Simulation summary

With DFT (r2SCAN), we obtain for C incorporated on the Al sublattice (CAl) in AlN (charge 0, Cs symmetry, atom: the defect's C, with 3 N as neighbours) a largest eigenvalue of the on-site force-constant matrix (all other atoms held fixed) of 31.5 eV/Å², a second-largest eigenvalue of the single-atom Hessian (all other atoms frozen) of 30.4 eV/Å² and a self-force constant along the softest principal axis with the rest of the lattice frozen of 3.00 eV/Å².
Calculations on Pt incorporated on the Si sublattice (PtSi) in 3C-SiC (net magnetization 0 μB (q = +2), 1 μB (q = +1)) with hybrid DFT (HSE06) (remark: the same atoms are lower as another defect) yield a transition level ε(+/2+) measured from the VBM of 0.69 eV and a transition level ε(+/2+) measured down from the CBM of 1.54 eV.
Calculations on the reaction CO* → C* + O* on Si-terminated tetragonal WSi2(112) precovered with 9.6 CO per nm² (cell cross-section 1.24 nm^2) with optB88-vdW//rev-vdW-DF2 (remark: the same calculation in rev-vdW-DF2 missed its lab check on clean surfaces' barriers; the surface itself rearranges; an adsorbed state may be short-lived; the layer has a lower arrangement that the search missed; the search may have missed a lower arrangement of the layer; may include a further rebuilding of the surface; the layer is metastable) yield a forward barrier Ea,fwd, referenced to the adsorbed reactant of 0.87 eV.
With DFT (r2SCAN), we obtain for a Ga monovacancy adjacent to S incorporated on the O sublattice (VGa–SO) in beta-Ga2O3 (C2/m, No. 12) (Ga site: 4-fold O coordination, mean distance 1.84 Å, O site: 3-fold Ga coordination, mean distance 1.87 Å, net moment 0 μB (q = +1) and 1 μB (q = 0)) (remark: one charge is never the lowest (negative U); the same atoms are lower as another defect; it has rearranged away from the named sites) a mass-weighted structural difference ΔQ = (Σ mi ΔR_i²)^½ between charge states +1 and 0 of 3.90 amu^½ Å and a maximum atomic displacement between charge states +1 and 0 of 0.51 Å.